transition-state theory on r2SCAN+rVV10 gives the reaction Ge2H6 → GeH3* + GeH3* (opening one of the surface's Si-Ge bonds) on H-terminated Si0.5Ge0.5(100)-(2×1) (one H per dimer atom) (1.22 nm² cell, gas at 10 Pa) (remark: this method missed its lab check on sticking probabilities; a lower path may exist; one random arrangement of the alloy; the product can fall back, so it assumes a further step that takes 1 s; with estimated vibrations) a log10 of the net rate per site in s⁻¹ at 150 °C, for this reaction in the absence of competing ones of -27.0, a log10 of the net rate per site in s⁻¹ at 250 °C, for this reaction in the absence of competing ones of -24.3, a log10 of the net rate per site in s⁻¹ at 350 °C, for this reaction in the absence of competing ones of -22.4 and a log10 of the net rate per site in s⁻¹ at 450 °C, for this reaction in the absence of competing ones of -21.1.
PBE0-D3(BJ)//ωB97X-D3(BJ) predicts that the gas-phase dissociative electron attachment e⁻ + SnH2Et2 → SnH2Et⁻ + C2H5 (remark: not checked against measurements) has a minimum energy thermochemically required for the reaction at 0 K of 0.94 eV.
PBEsol predicts that a B_Si center in ZrSi2 (zirconium disilicide) (space group Cmcm) (the 4c Si site whose nearest neighbor is Si at 2.39 Å) (remark: not checked against measurements) has a ΔEf relative to the most stable B site (Zr-rich limit set by E_f = 0 for a native defect) of 0.00 eV, a ΔEf relative to the most stable B site (Si-rich limit set by E_f = 0 for a native defect) of 0.00 eV and a defect formation energy relative to the lowest-energy B site, with chemical potentials halfway between their extremes of 0.00 eV.
r²SCAN predicts that SrAu2 (space group Imma) (r2SCAN structure, axes a < b < c) has a Sharvin conductance per unit area through the (001) plane of 0.396 ×10¹⁵ S/m², a Sharvin conductance per unit area through the (100) plane of 0.412 ×10¹⁵ S/m², a Sharvin conductance per unit area through the (010) plane of 0.293 ×10¹⁵ S/m², a Sharvin conductance per unit area through the (110) plane of 0.408 ×10¹⁵ S/m², a Sharvin conductance per unit area through the (101) plane of 0.414 ×10¹⁵ S/m² and a Sharvin conductance per unit area through the (011) plane of 0.356 ×10¹⁵ S/m².